crystal; system; method; remark; Mo 3d5/2 BE (vs. EF, one-point calibration to experiment) [eV]; Mo 3d5/2 chemical shift referenced to the substrate's own Mo 3d5/2 line [eV]; initial-state contribution to the Mo 3d5/2 core-level shift relative to the substrate peak [eV]; final-state component of the Mo 3d5/2 CLS (referenced to the substrate line) [eV]
Mo(110) slab with a p(2×1) array of O adatoms in threefold-coordinated hollows (½ monolayer); "surface Mo atom (bonded to O and 10 Mo, and to O of the adsorbate; 1.1 Å below the adsorbate-free surface's top heavy atom; one of 2 alike) beside intact adsorbed Si(OEt)4, adsorption density 0.89 nm⁻²"; r²SCAN ΔSCF on r²SCAN+rVV10 geometries; "its lab check passed, but had no case like this; at best metastable, as a reacted form is lower"; 228.11; 0.21; 0.36; -0.15